DFT results

1. BaMg2As2 (space group Fddd): PET-OMAD-S (machine-learned potential) mean κ$_{lat}$ (T = 300 K) 0.933 W m-1 K-1, average lattice thermal conductivity of the isotopically pure crystal at 300 K 0.940 W m-1 K-1
2. ScTa$_{5}$ (space group P-62m, no. 189): TM atomic volume 18.9 Å^3/atom
3. CsCdAs (space group P4/nmm, no. 129): HSE06 electron effective mass 0.24 m₀
4. Ba$_{2}$H$_{2}$O$_{2}$ClBr (space group P3m1, no. 156): SevenNet-0 (machine-learned potential) E$_{form}$ -2.15 eV/atom
5. InAt3 (space group C2/m): BEEF-vdW E$_{form}$ -0.62 eV/atom
6. RbNa$_{2}$NbO$_{4}$ (space group I-42m, no. 121): PBEsol (remark: without LO-TO splitting) maximum zone-center phonon frequency (no LO-TO splitting) 798 cm^-1
7. Pt$_{7}$Ni$_{2}$ (space group P-31m, no. 162), at 5 GPa: PBEsol+DMFT largest long-lived d-shell local moment in the paramagnetic state 0.521 μ_B, max. instantaneous d moment 1.058 μ_B, effective mass enhancement 1.546
8. TaRhNi$_{4}$ (space group F-43m, no. 216), +1.5% biaxial strain in the (001) plane: SCAN+rVV10 density of electronic states g(E) within roughly 0.2 eV on either side of the Fermi level 1.046 states/eV per atom
9. SnSiO4 (space group Cmmm), +2% uniaxial strain along [001], other dimensions held: HSE06+BSE refractive index at λ = 589 nm from the Bethe–Salpeter equation 1.976
10. YZrP (space group Fmmm): HSE06 density of electronic states g(E) within roughly 0.4 eV on either side of the Fermi level 0.668 states/eV per atom, frequency of the highest optical mode at Γ in the computed cell 287.9 cm^-1
11. ordered BaScAs$_{0.5}$P$_{0.5}$ (space group Imma, no. 74): MS-PBEl density of electronic states g(E) within roughly 0.4 eV on either side of the Fermi level 0.898 states/eV per atom
12. LiSi2P3 (space group Imm2): PBEsol+D3(BJ) atomic volume 18.3 Å^3/atom
13. ordered In$_{0.25}$Ga$_{0.75}$Sb (space group P-4m2, no. 115): PBEsol theoretical band gap 0.00 eV [experiment: In0.25Ga0.75Sb (alloy, F-43m): band gap = 0.5 eV (polycrystal, 300 K, electrical and optical)]
14. β-yttrium trialuminide (space group R-3m, no. 166): HISS+SOC density of electronic states g(E) within roughly 0.4 eV on either side of the Fermi level 0.279 states/eV per atom
15. Lu$_{2}$MoO$_{6}$ (space group I-42m, no. 121): PBEsol electron effective mass 2.48 m₀
16. Zn2ScAl3O8 (space group R-3m): r²SCAN theoretical E$_{g}$^dir 4.305 eV